Simulation summary

Formula; System; Functional; Remark; Defect-induced initial-state Zr 3d core-level shift for one atom 2.0 Å from the defect center [eV]; Defect-induced initial-state Zr 3d core-level shift for one atom 2.1 Å from the defect center [eV]; Defect-induced initial-state O 1s core-level shift for one atom 2.2 Å from the defect center [eV]; Defect-induced initial-state Hf 4f core-level shift for one atom 2.4 Å from the defect center [eV]; Defect-induced initial-state O 1s binding-energy shift for one atom 2.4 Å from the defect center (3rd highest value among 3 site types at that distance) [eV]; Initial-state ΔBE(O 1s) due to the defect (single atom, 2nd highest ΔBE of 3 site types 2.4 Å from defect center) [eV]
Hf₀.₅Zr₀.₅O₂/SiO₂ gate stack on Si(001); "interstitial H (charge -1; 4.7 Å into the amorphous Hf0.5Zr0.5O2 from the SiO2/Hf0.5Zr0.5O2 interface nearest the channel's lower face; nearest its centre are H at 0.0 Å, Zr at 2.0 Å and Zr at 2.1 Å) in a stack"; PBEsol on HSE06 geometries; "atoms' shifts narrowly missed their lab check; one small model of the interface"; -0.23; -0.20; -0.37; -0.03; -0.46; -0.18